Relaxed structures from a DFT study of interstitial N at the threading edge (a-type) dislocation in AlN (P63mc)

They can include metastable forms and reference structures, such as a clean host or a free molecule. Learned potentials proposed many of the starting structures, and made any amorphous part.

The defect in the dipole's cell (Al340N341, charge -1), relaxed in r2SCAN:
681
Lattice="26.4386 0 -0.0002 1.6211 26.9622 -0.0001 0 0 9.9566" pbc="T T T"
Al 26.588 13.79 0.001
Al 3.062 14.023 0
Al 25.05 16.433 0.015
Al 1.515 16.687 0.01
Al 4.465 16.876 0.003
Al 26.276 19.33 0.037
Al 2.832 19.514 0.013
Al 5.891 19.634 0
Al 27.35 22.073 0.017
Al 4.169 22.232 0.001
Al 25.519 24.572 0.007
Al 2.417 24.754 -0.001
Al 23.424 19.04 0.06
Al 23.999 21.874 0.1
N 8.979 9.06 1.823
N 22.181 16.225 1.839
N 19.3 16.435 1.83
N 20.822 19.011 1.793
N 18.023 19.36 1.827
N 20.21 21.871 1.839
N 18.921 0.195 1.893
N 22.191 0.172 1.902
N 15.613 0.349 1.889
N 25.5 0.281 1.905
N 2.382 0.437 1.903
N 12.291 0.548 1.892
N 5.702 0.6 1.901
N 8.995 0.658 1.898
N 20.57 2.828 1.894
N 23.81 2.845 1.899
N 17.327 2.898 1.893
N 0.649 2.952 1.901
N 3.965 3.115 1.902
N 14.033 3.062 1.894
N 7.326 3.31 1.903
N 10.679 3.284 1.899
N 19.009 5.518 1.891
N 22.189 5.487 1.893
N 25.38 5.535 1.897
N 15.806 5.63 1.895
N 2.17 5.663 1.903
N 12.529 5.84 1.903
N 5.467 5.878 1.91
N 8.984 6.248 1.933
N 20.658 8.188 1.882
N 23.724 8.193 1.887
N 17.613 8.278 1.88
N 26.777 8.292 1.89
N 3.334 8.481 1.886
N 14.623 8.455 1.877
N 11.748 8.731 1.857
N 6.204 8.767 1.86
N 19.206 10.947 1.87
N 22.189 10.885 1.875
N 25.174 10.954 1.883
N 1.679 11.143 1.887
N 16.265 11.129 1.871
N 4.583 11.388 1.879
N 13.364 11.367 1.869
N 7.482 11.626 1.862
N 10.475 11.616 1.858
N 20.71 13.602 1.857
N 23.663 13.606 1.872
N 17.794 13.796 1.859
N 26.578 13.807 1.888
N 3.05 14.042 1.888
N 14.889 14.033 1.866
N 5.981 14.245 1.879
N 11.967 14.238 1.867
N 8.976 14.311 1.871
N 25.051 16.455 1.892
N 1.513 16.704 1.898
N 16.414 16.705 1.855
N 4.461 16.889 1.889
N 13.475 16.891 1.865
N 7.463 16.986 1.881
N 10.482 16.987 1.874
N 23.455 19.109 1.897
N 26.312 19.352 1.912
N 2.85 19.522 1.9
N 15.067 19.54 1.856
N 5.897 19.635 1.891
N 12.039 19.645 1.872
N 8.972 19.678 1.882
N 24.129 21.889 1.946
N 16.956 22.1 1.852
N 27.391 22.064 1.915
N 4.183 22.219 1.902
N 7.382 22.312 1.893
N 10.565 22.325 1.885
N 13.748 22.254 1.874
N 22.169 24.436 1.904
N 18.811 24.599 1.875
N 25.542 24.576 1.916
N 2.427 24.735 1.908
N 15.491 24.802 1.88
N 5.719 24.887 1.901
N 12.222 24.938 1.888
N 8.977 24.967 1.895
Al 21.845 20.619 2.111
Al 19.346 18.216 2.429
Al 16.497 18.507 2.446
Al 18.514 21.115 2.408
Al 15.309 21.318 2.443
Al 20.443 23.642 2.44
Al 17.105 23.882 2.443
Al 18.938 2 2.471
Al 22.189 1.975 2.477
Al 15.652 2.147 2.469
Al 25.468 2.072 2.481
Al 2.336 2.227 2.481
Al 5.672 2.402 2.478
Al 12.326 2.352 2.471
Al 8.999 2.473 2.474
Al 20.591 4.623 2.477
Al 23.792 4.64 2.48
Al 0.582 4.742 2.483
Al 17.385 4.695 2.475
Al 3.856 4.901 2.485
Al 14.133 4.854 2.477
Al 7.226 5.104 2.499
Al 10.791 5.072 2.502
Al 19.106 7.314 2.478
Al 22.191 7.281 2.481
Al 25.281 7.329 2.485
Al 16.051 7.424 2.479
Al 1.908 7.452 2.489
Al 4.901 7.641 2.49
Al 13.06 7.609 2.482
Al 7.715 7.944 2.496
Al 10.226 7.915 2.49
Al 20.68 9.979 2.477
Al 23.699 9.984 2.482
Al 17.683 10.074 2.474
Al 26.701 10.087 2.487
Al 3.213 10.279 2.486
Al 14.736 10.257 2.473
Al 6.112 10.54 2.48
Al 11.837 10.512 2.472
Al 8.977 10.759 2.475
Al 19.204 12.733 2.467
Al 22.186 12.666 2.475
Al 25.169 12.739 2.486
Al 1.662 12.941 2.488
Al 16.276 12.928 2.466
Al 4.574 13.176 2.485
Al 13.369 13.159 2.469
Al 7.494 13.377 2.482
Al 10.456 13.369 2.477
Al 20.691 15.371 2.456
Al 23.667 15.374 2.483
Al 17.79 15.589 2.452
Al 26.568 15.602 2.494
Al 3.039 15.837 2.492
Al 14.893 15.831 2.462
Al 5.985 16.02 2.486
Al 11.957 16.015 2.472
Al 8.973 16.083 2.48
Al 22.169 17.963 2.459
Al 24.945 18.254 2.496
Al 1.409 18.5 2.502
Al 4.401 18.676 2.49
Al 13.529 18.679 2.462
Al 7.444 18.769 2.481
Al 10.499 18.77 2.473
Al 25.792 21.106 2.484
Al 2.609 21.299 2.485
Al 5.805 21.419 2.48
Al 12.137 21.43 2.462
Al 8.976 21.463 2.473
Al 23.9 23.631 2.49
Al 27.241 23.843 2.486
Al 4.104 24.004 2.482
Al 13.827 24.042 2.458
Al 7.363 24.101 2.476
Al 10.592 24.115 2.469
Al 22.171 26.261 2.47
Al 18.86 26.396 2.459
Al 25.489 26.362 2.481
Al 2.373 26.522 2.482
Al 15.539 26.597 2.461
Al 5.691 26.68 2.478
Al 12.245 26.738 2.467
Al 8.979 26.766 2.473
N 21.48 20.719 4.073
N 7.685 7.849 4.347
N 10.258 7.83 4.345
N 8.975 10.729 4.332
N 20.686 15.342 4.334
N 17.778 15.564 4.341
N 22.193 17.917 4.31
N 19.341 18.186 4.303
N 16.492 18.484 4.338
N 18.47 21.123 4.336
N 18.936 2.025 4.383
N 22.192 2.001 4.388
N 25.471 2.101 4.39
N 15.647 2.177 4.381
N 2.339 2.259 4.391
N 5.677 2.431 4.394
N 12.318 2.381 4.387
N 8.997 2.497 4.391
N 20.593 4.638 4.381
N 17.388 4.71 4.38
N 23.793 4.656 4.384
N 0.579 4.76 4.387
N 3.852 4.923 4.391
N 14.134 4.874 4.384
N 7.237 5.134 4.397
N 10.768 5.109 4.393
N 19.111 7.311 4.371
N 22.192 7.282 4.374
N 25.277 7.328 4.377
N 1.894 7.444 4.376
N 16.064 7.414 4.368
N 4.869 7.615 4.369
N 13.09 7.584 4.363
N 20.678 9.968 4.365
N 23.703 9.972 4.37
N 17.677 10.057 4.362
N 26.707 10.07 4.375
N 14.73 10.234 4.362
N 3.22 10.257 4.374
N 6.116 10.51 4.36
N 11.832 10.483 4.355
N 22.188 12.647 4.359
N 19.192 12.711 4.352
N 25.184 12.715 4.371
N 1.681 12.913 4.377
N 16.261 12.903 4.356
N 13.353 13.135 4.358
N 4.59 13.152 4.372
N 10.447 13.348 4.353
N 7.501 13.356 4.358
N 23.684 15.341 4.36
N 26.596 15.564 4.38
N 3.057 15.814 4.382
N 14.88 15.807 4.352
N 5.995 16.004 4.372
N 11.948 15.998 4.358
N 8.973 16.07 4.364
N 25.018 18.181 4.374
N 1.432 18.479 4.394
N 4.411 18.667 4.384
N 13.525 18.668 4.357
N 7.447 18.764 4.376
N 10.498 18.764 4.367
N 25.859 21.105 4.423
N 2.622 21.308 4.403
N 15.301 21.324 4.36
N 5.809 21.428 4.389
N 12.136 21.437 4.37
N 8.977 21.472 4.379
N 20.436 23.714 4.358
N 23.902 23.686 4.414
N 17.096 23.913 4.364
N 27.25 23.875 4.406
N 4.11 24.03 4.395
N 7.365 24.122 4.387
N 10.591 24.133 4.379
N 13.822 24.063 4.371
N 22.174 26.296 4.389
N 18.852 26.436 4.376
N 25.493 26.396 4.397
N 2.379 26.557 4.395
N 15.53 26.63 4.377
N 5.696 26.71 4.392
N 8.98 26.79 4.387
N 12.24 26.763 4.381
Al 12.541 5.846 4.939
Al 5.451 5.885 4.943
Al 8.978 6.303 4.863
Al 8.978 9.001 4.945
Al 19.306 16.43 4.939
Al 16.414 16.688 4.942
Al 20.87 19.043 4.857
Al 18.054 19.346 4.928
Al 15.085 19.529 4.949
N 22.714 20.705 4.94
Al 20.189 21.894 4.88
Al 16.96 22.111 4.941
Al 18.815 24.624 4.946
Al 15.495 24.822 4.948
Al 18.92 0.213 4.954
Al 22.193 0.191 4.964
Al 25.499 0.304 4.971
Al 15.612 0.373 4.953
Al 2.381 0.465 4.97
Al 5.703 0.623 4.964
Al 12.291 0.569 4.954
Al 8.996 0.677 4.958
Al 20.571 2.842 4.962
Al 17.328 2.915 4.957
Al 23.811 2.863 4.966
Al 0.646 2.974 4.967
Al 3.962 3.139 4.964
Al 14.034 3.083 4.955
Al 7.326 3.334 4.955
Al 10.679 3.309 4.951
Al 19.014 5.526 4.96
Al 22.19 5.495 4.964
Al 25.376 5.545 4.965
Al 15.817 5.637 4.954
Al 2.158 5.673 4.962
Al 20.659 8.187 4.965
Al 23.722 8.191 4.969
Al 17.617 8.271 4.962
Al 26.773 8.286 4.972
Al 14.631 8.44 4.962
Al 3.327 8.466 4.972
Al 6.208 8.73 4.961
Al 11.746 8.697 4.955
Al 19.201 10.938 4.962
Al 22.189 10.878 4.968
Al 25.179 10.943 4.974
Al 1.688 11.124 4.975
Al 16.257 11.113 4.959
Al 13.354 11.344 4.96
Al 4.595 11.366 4.971
Al 7.492 11.598 4.966
Al 10.464 11.588 4.962
Al 20.705 13.593 4.958
Al 23.669 13.592 4.974
Al 17.785 13.784 4.952
Al 26.593 13.783 4.979
Al 3.064 14.022 4.977
Al 14.878 14.013 4.954
Al 5.993 14.226 4.973
Al 11.956 14.219 4.961
Al 8.976 14.297 4.966
Al 22.182 16.219 4.96
Al 25.068 16.418 4.985
Al 1.522 16.685 4.986
Al 4.469 16.876 4.98
Al 13.473 16.876 4.957
Al 7.466 16.978 4.972
Al 10.482 16.977 4.965
Al 23.507 18.965 5.032
Al 26.308 19.33 5.005
Al 2.847 19.516 4.99
Al 5.896 19.634 4.978
Al 12.047 19.642 4.96
Al 8.974 19.678 4.969
Al 24.171 21.895 5.018
Al 27.392 22.08 4.994
Al 4.181 22.235 4.98
Al 7.383 22.324 4.97
Al 10.568 22.335 4.961
Al 13.754 22.263 4.952
Al 22.173 24.458 4.955
Al 25.535 24.593 4.981
Al 2.424 24.761 4.977
Al 5.719 24.909 4.971
Al 8.978 24.984 4.964
Al 12.224 24.955 4.956
N 20.928 19.127 6.736
N 11.749 8.732 6.835
N 6.204 8.767 6.839
N 8.98 9.06 6.802
N 19.207 10.951 6.849
N 16.267 11.133 6.85
N 13.365 11.368 6.847
N 7.483 11.626 6.84
N 10.476 11.616 6.837
N 20.713 13.607 6.835
N 17.801 13.809 6.84
N 14.892 14.035 6.844
N 11.969 14.238 6.846
N 8.977 14.312 6.85
N 22.191 16.233 6.819
N 19.326 16.468 6.819
N 16.423 16.71 6.831
N 13.48 16.891 6.844
N 18.058 19.37 6.808
N 15.085 19.538 6.837
Al 22.343 20.625 6.837
N 20.313 21.869 6.779
N 16.984 22.095 6.848
N 18.923 0.194 6.87
N 22.194 0.171 6.88
N 15.616 0.347 6.869
N 25.498 0.276 6.884
N 2.381 0.436 6.882
N 12.292 0.546 6.871
N 5.702 0.6 6.88
N 8.996 0.658 6.876
N 20.571 2.827 6.873
N 23.81 2.844 6.877
N 17.327 2.898 6.871
N 0.648 2.95 6.88
N 3.964 3.114 6.881
N 14.033 3.061 6.873
N 7.326 3.31 6.881
N 10.68 3.284 6.877
N 19.009 5.518 6.87
N 22.189 5.487 6.871
N 25.38 5.534 6.876
N 15.806 5.63 6.873
N 2.17 5.662 6.881
N 12.53 5.84 6.882
N 5.467 5.877 6.888
N 8.984 6.248 6.911
N 20.658 8.189 6.861
N 23.724 8.192 6.865
N 17.613 8.279 6.859
N 26.777 8.291 6.868
N 3.334 8.48 6.865
N 14.624 8.457 6.856
N 22.19 10.886 6.853
N 25.174 10.953 6.861
N 1.68 11.141 6.865
N 4.584 11.387 6.858
N 23.665 13.605 6.851
N 26.582 13.802 6.867
N 3.051 14.041 6.867
N 5.982 14.244 6.857
N 25.065 16.443 6.868
N 1.518 16.701 6.876
N 4.464 16.889 6.868
N 7.465 16.986 6.86
N 10.485 16.987 6.852
N 23.533 19.052 6.893
N 26.329 19.345 6.889
N 2.859 19.523 6.878
N 5.9 19.635 6.869
N 12.046 19.644 6.852
N 8.975 19.678 6.861
N 24.102 21.849 6.936
N 27.384 22.059 6.902
N 4.182 22.219 6.883
N 7.383 22.312 6.873
N 10.568 22.324 6.864
N 13.757 22.251 6.856
N 22.183 24.44 6.874
N 18.821 24.596 6.861
N 25.534 24.559 6.896
N 2.426 24.733 6.887
N 15.495 24.799 6.86
N 5.719 24.887 6.88
N 12.224 24.937 6.867
N 8.978 24.966 6.873
Al 18.938 1.999 7.449
Al 15.654 2.146 7.448
Al 12.327 2.351 7.45
Al 19.208 12.738 7.445
Al 16.282 12.935 7.444
Al 13.372 13.161 7.447
Al 20.702 15.378 7.436
Al 17.808 15.61 7.429
Al 14.902 15.835 7.439
Al 22.187 17.975 7.431
Al 19.434 18.279 7.378
Al 16.528 18.511 7.423
Al 13.541 18.68 7.44
Al 18.598 21.119 7.376
Al 15.328 21.316 7.424
Al 12.143 21.429 7.441
Al 20.476 23.628 7.401
Al 17.115 23.88 7.423
Al 13.831 24.04 7.437
Al 10.594 24.115 7.447
Al 22.175 26.261 7.444
Al 18.865 26.393 7.439
Al 15.541 26.595 7.44
Al 12.246 26.737 7.446
Al 22.19 1.974 7.455
Al 25.466 2.069 7.46
Al 2.335 2.226 7.46
Al 5.672 2.402 7.457
Al 8.999 2.472 7.453
Al 20.591 4.623 7.455
Al 23.792 4.64 7.459
Al 0.581 4.74 7.462
Al 17.385 4.695 7.453
Al 3.856 4.901 7.463
Al 14.133 4.854 7.455
Al 7.226 5.104 7.478
Al 10.792 5.072 7.48
Al 19.106 7.314 7.457
Al 22.191 7.281 7.459
Al 25.281 7.329 7.463
Al 16.052 7.425 7.457
Al 1.908 7.452 7.468
Al 4.901 7.641 7.468
Al 13.061 7.61 7.461
Al 7.715 7.944 7.474
Al 10.226 7.915 7.468
Al 20.68 9.98 7.455
Al 23.699 9.984 7.461
Al 17.684 10.076 7.452
Al 26.701 10.086 7.466
Al 3.214 10.278 7.465
Al 14.738 10.259 7.451
Al 6.112 10.54 7.459
Al 11.838 10.513 7.451
Al 8.977 10.759 7.453
Al 22.187 12.667 7.453
Al 25.171 12.738 7.465
Al 1.665 12.938 7.467
Al 4.575 13.175 7.463
Al 7.495 13.377 7.461
Al 10.458 13.37 7.455
Al 23.673 15.373 7.461
Al 26.578 15.593 7.474
Al 3.043 15.836 7.47
Al 5.987 16.02 7.465
Al 11.962 16.016 7.45
Al 8.976 16.083 7.458
Al 24.996 18.221 7.507
Al 1.424 18.499 7.48
Al 4.406 18.676 7.469
Al 7.447 18.769 7.46
Al 10.504 18.77 7.451
Al 25.795 21.087 7.483
Al 2.609 21.297 7.468
Al 5.806 21.418 7.46
Al 8.978 21.463 7.452
Al 23.89 23.621 7.468
Al 27.24 23.839 7.467
Al 4.104 24.003 7.461
Al 7.363 24.101 7.455
Al 25.485 26.353 7.46
Al 2.372 26.52 7.462
Al 5.691 26.679 7.457
Al 8.979 26.765 7.452
N 19.111 7.311 9.349
N 16.065 7.414 9.346
N 4.868 7.615 9.347
N 13.09 7.584 9.341
N 7.685 7.849 9.325
N 10.258 7.829 9.323
N 20.678 9.968 9.343
N 23.703 9.973 9.349
N 17.677 10.058 9.34
N 14.73 10.236 9.34
N 6.115 10.51 9.339
N 11.832 10.483 9.333
N 8.975 10.729 9.311
N 22.188 12.648 9.337
N 19.193 12.713 9.33
N 25.184 12.717 9.349
N 16.263 12.908 9.333
N 13.355 13.136 9.336
N 10.447 13.348 9.331
N 7.5 13.356 9.336
N 20.689 15.343 9.312
N 23.683 15.342 9.337
N 17.787 15.576 9.315
N 14.885 15.81 9.33
N 11.95 15.999 9.336
N 8.973 16.071 9.342
N 22.184 17.917 9.278
N 19.395 18.221 9.26
N 16.516 18.488 9.316
N 13.535 18.669 9.335
N 10.501 18.765 9.346
N 18.587 21.116 9.315
N 15.329 21.321 9.338
N 12.144 21.436 9.349
N 20.475 23.678 9.334
N 17.11 23.906 9.34
N 13.828 24.061 9.349
N 18.936 2.025 9.361
N 22.193 1.999 9.366
N 25.469 2.096 9.368
N 15.649 2.173 9.36
N 2.338 2.256 9.37
N 5.676 2.43 9.372
N 12.319 2.379 9.365
N 8.998 2.496 9.369
N 20.593 4.637 9.359
N 17.388 4.71 9.358
N 23.793 4.656 9.362
N 0.578 4.759 9.365
N 3.852 4.923 9.37
N 14.135 4.873 9.363
N 7.237 5.134 9.375
N 10.769 5.109 9.371
N 22.192 7.282 9.352
N 25.277 7.328 9.355
N 1.894 7.444 9.355
N 26.707 10.071 9.353
N 3.219 10.258 9.353
N 1.678 12.917 9.356
N 4.588 13.153 9.351
N 26.584 15.576 9.361
N 3.051 15.816 9.36
N 5.993 16.005 9.351
N 24.963 18.208 9.381
N 1.409 18.482 9.373
N 4.402 18.668 9.364
N 7.445 18.765 9.355
N 25.766 21.091 9.412
N 2.598 21.305 9.382
N 5.802 21.428 9.368
N 8.977 21.472 9.357
N 23.865 23.662 9.391
N 27.236 23.867 9.383
N 4.105 24.027 9.373
N 7.364 24.121 9.365
N 10.593 24.132 9.357
N 22.173 26.297 9.366
N 18.861 26.424 9.355
N 25.485 26.382 9.375
N 2.375 26.552 9.373
N 15.534 26.625 9.356
N 5.695 26.708 9.37
N 8.98 26.789 9.365
N 12.242 26.761 9.36
Al 8.978 6.303 9.841
Al 18.92 0.214 9.934
Al 22.192 0.19 9.943
Al 25.494 0.298 9.949
Al 15.616 0.367 9.93
Al 2.379 0.462 9.948
Al 5.702 0.622 9.943
Al 12.293 0.566 9.932
Al 8.996 0.676 9.936
Al 20.572 2.842 9.94
Al 17.328 2.915 9.936
Al 23.81 2.862 9.944
Al 0.645 2.972 9.945
Al 3.961 3.138 9.942
Al 14.035 3.082 9.933
Al 7.326 3.333 9.933
Al 10.68 3.309 9.929
Al 19.014 5.526 9.938
Al 22.19 5.495 9.942
Al 25.375 5.545 9.944
Al 15.817 5.637 9.933
Al 2.157 5.673 9.94
Al 12.542 5.845 9.917
Al 5.45 5.885 9.922
Al 20.659 8.187 9.943
Al 23.722 8.191 9.947
Al 17.617 8.272 9.94
Al 26.772 8.287 9.95
Al 14.631 8.44 9.94
Al 6.208 8.73 9.939
Al 11.746 8.697 9.934
Al 8.978 9.001 9.923
Al 19.201 10.94 9.939
Al 22.189 10.879 9.946
Al 16.258 11.115 9.936
Al 13.354 11.345 9.938
Al 4.594 11.366 9.95
Al 7.492 11.598 9.944
Al 10.464 11.588 9.94
Al 20.705 13.594 9.937
Al 17.788 13.79 9.927
Al 14.879 14.015 9.932
Al 11.956 14.219 9.939
Al 8.976 14.297 9.944
Al 22.183 16.219 9.937
Al 19.317 16.445 9.905
Al 16.419 16.691 9.921
Al 13.476 16.877 9.934
Al 10.482 16.978 9.943
Al 20.913 19.03 9.924
Al 18.087 19.344 9.9
Al 15.1 19.527 9.925
Al 12.052 19.641 9.938
Al 8.974 19.678 9.947
N 22.115 20.739 9.875
Al 20.338 21.88 9.93
Al 17.005 22.104 9.905
Al 7.38 22.323 9.948
Al 10.571 22.334 9.939
Al 13.767 22.26 9.927
Al 22.172 24.466 9.939
Al 18.828 24.605 9.917
Al 15.502 24.815 9.926
Al 5.716 24.907 9.949
Al 8.979 24.982 9.942
Al 12.226 24.952 9.934
Al 3.326 8.466 9.95
Al 25.179 10.944 9.953
Al 1.687 11.127 9.953
Al 23.668 13.593 9.952
Al 5.992 14.227 9.951
Al 7.465 16.978 9.951
